PBE+D3 run on ordered Al0.5Ga0.5P in P4/mmm, No. 123 finished: DOS within ~0.2 eV of EF = 0.491 states/eV per atom, ⟨vF⟩ = 5.939 10⁵ m/s
r2SCAN run on ThPd2Si2 in I4/mmm, No. 139, biaxial ε∥ = +1.6%, (001) plane finished: DOS within ~0.2 eV of EF = 0.410 states/eV per atom, E(ε) − E(0) = 4.811 meV atom⁻¹, average in-plane stress (tensile positive) = 2.710 GPa
AM05 run on ZrSnTe in P4/nmm, No. 129 finished: DOS within ~0.2 eV of EF = 0.259 states/eV per atom
PBEsol run on ZrWN2 in P-6m2 finished: DOS within ~0.2 eV of EF = 0.161 states/eV per atom, ⟨vF⟩ = 2.949 10⁵ m/s
PBEsol run on MnNiAsBr in P3m1, No. 156 finished: DOS within ~0.2 eV of EF = 0.520 states/eV per atom, ⟨vF⟩ = 2.751 10⁵ m/s, spin polarisation near the Fermi level = 51.13 %, largest local magnetic moment (spin contribution) = 3.360 Bohr magnetons
WC run on PbGe in F-43m, No. 216, biaxial ε∥ = +0.75%, (110) plane finished: DOS within ~0.2 eV of EF = 0.209 states/eV per atom, ⟨vF⟩ = 8.008 10⁵ m/s
PBE run on HfSnS4 in P-4m2, No. 115, 1.5 GPa finished: DOS within ~0.2 eV of EF = 0.111 states/eV per atom
PBE run on ZrTi2Si2Ge in Cmmm, No. 65, 15 GPa finished: DOS within ~0.2 eV of EF = 0.499 states/eV per atom
PBE run on half-Heusler DyPtBi, under biaxial strain of -2.25% in the (001) plane, other dimensions fixed (remark: doubtful: the cells may be in different spin or electronic states, so their differences needn't come from the stated change) finished: DOS within ~0.2 eV of EF = 2.082 states/eV per atom, ⟨vF⟩ = 0.757 10⁵ m/s, spin polarisation near the Fermi level = -89.52 %, largest local magnetic moment (spin contribution) = 4.661 Bohr magnetons, E(ε) − E(0) = -16.59 meV atom⁻¹
WC run on MgZnSe2 in P4/mmm, +2.25% shear strain between [110] and [001] (remark: doubtful) finished: DOS within ~0.2 eV of EF = 0.149 states/eV per atom
vdW-DF-C09 run on ZnGeO3 in R3m finished: DOS within ~0.2 eV of EF = 0.155 states/eV per atom
PBE run on ordered TiSi0.5Ge0.5 in Pmmm, No. 47 finished: DOS within ~0.2 eV of EF = 0.614 states/eV per atom